Calculated properties

compound; system; functional; remark; d_int (TiN to upper Ir) [angstrom]; shortest N–Ir interatomic distance at the upper Ir/TiN interface [angstrom]; shortest Ti–Ir interatomic distance at the upper Ir/TiN interface [angstrom]
Ti-terminated rock-salt TiN(111) barrier layer of 7 atomic planes between fcc Ir(111) leads; stack listed bottom to top, 16:13:16 surface unit cells, maximum strain 0.5%, twist between close-packed rows of successive crystals 14° then 14°, leads twinned; r2SCAN; an idealized interface; 2.21; 3.37; 2.40